First-principles data

formula; case; functional; remark; C_Q (e²qQ/h) of ⁶⁷Zn [MHz]; EFG asymmetry parameter η
a-InGaZnO4 at a low density of 4.75 g/cm³; "Zn atom (bonded to 4 O; 3.90 Å from the defect) at interstitial H (charge -1; as a hydroxyl; nearest metals Ga at 2.5 Å, Zn at 2.7 Å, In at 2.8 Å, In at 3.1 Å and In at 3.1 Å)"; r2SCAN; "such values missed their lab check; a learned potential made the glass; metals trap two of the electrons, and in HSE06 such forms are almost never as stable as charge +1; includes a lasting rearrangement of the glass"; 41.0; 0.24
indium zinc oxide (amorphous, 1 In per 3 Zn); "Zn atom (bonded to 4 O; 2.47 Å from the defect) at interstitial H (charge -1; as H on metal; nearest metals Zn at 1.7 Å, Zn at 1.7 Å, Zn at 2.5 Å, Zn at 2.7 Å and Zn at 2.8 Å)"; r2SCAN; "such values missed their lab check; a learned potential made the glass; usually not the lowest form at this charge"; -25.7; 0.13